First-principles data

Q: What does DFT (PBEsol) give for BiSbSe$_4$ [P$\bar{6}$m2]?
A: The density of states within about 0.2 eV of the Fermi level is 0.627 states/eV per atom.

Task: estimate the DFT (PBE) result for CdHf$_2$ [I4/mmm] (keeping the Ti$_2$Cd lattice).
Answer: density of states within about 0.2 eV of the Fermi level 0.622 states/eV per atom, mean Fermi velocity 4.161 10⁵ m/s, Drude plasma energy (mean over directions) 4.844 eV, Drude plasma energy (in the basal plane) 5.051 eV, Drude plasma energy (along c) 4.401 eV and resistivity times mean free path, ρλ (mean over directions) 11.81 10⁻¹⁶ Ω m²

Q: What does DFT (PBE) give for SrSbO$_3$ [Pm$\bar{3}$m]?
A: The density of states within about 0.2 eV of the Fermi level is 0.144 states/eV per atom.

Q: What does r2SCAN meta-GGA give for NbGe [Fm$\bar{3}$m]?
A: The density of states within about 0.2 eV of the Fermi level is 0.700 states/eV per atom and the mean Fermi velocity is 5.149 10⁵ m/s.

Q: What does DFT (PBE) give for ordered Hf$_{1.5}$Zr$_{1.5}$O [C2] ((001) plane strained biaxially by -2%)?
A: The density of states within about 0.2 eV of the Fermi level is 0.668 states/eV per atom, the energy relative to the unstrained cell is 12.01 meV/atom and the mean in-plane stress, positive in tension is -5.413 GPa.

Task: estimate the DFT-LDA result for Hf$_2$Ti$_3$C$_2$N$_3$ [I4/mmm] ((001) plane strained biaxially by +0.8%).
Answer: density of states within about 0.2 eV of the Fermi level 0.351 states/eV per atom, energy relative to the unstrained cell 2.670 meV/atom and mean in-plane stress, positive in tension 5.003 GPa

Task: estimate the DFT (PBE) result for W$_7$Na [P$\bar{4}$m2].
Answer: density of states within about 0.2 eV of the Fermi level 0.639 states/eV per atom

Q: What does DFT (PBEsol) give for AlP [P$\bar{6}$m2]?
A: The density of states within about 0.2 eV of the Fermi level is 0.316 states/eV per atom, the mean Fermi velocity is 11.30 10⁵ m/s and the energy relative to the wurtzite structure is 406.3 meV/atom.

Q: What does DFT-LDA give for simple cubic Sb (P = 3 GPa)?
A: The density of states within about 0.2 eV of the Fermi level is 0.466 states/eV per atom and the mean Fermi velocity is 16.03 10⁵ m/s.

Q: What does WC give for Cu3Pt [Imm2]?
A: The density of states within about 0.2 eV of the Fermi level is 0.399 states/eV per atom and the mean Fermi velocity is 6.309 10⁵ m/s.

Task: estimate the r2SCAN meta-GGA result for PtAl [R$\bar{3}$m].
Answer: density of states within about 0.2 eV of the Fermi level 0.257 states/eV per atom and mean Fermi velocity 10.20 10⁵ m/s

Task: estimate the DFT-LDA result for W$_2$MoN$_3$ [I4/mmm] (P = 2 GPa).
Answer: density of states within about 0.2 eV of the Fermi level 0.308 states/eV per atom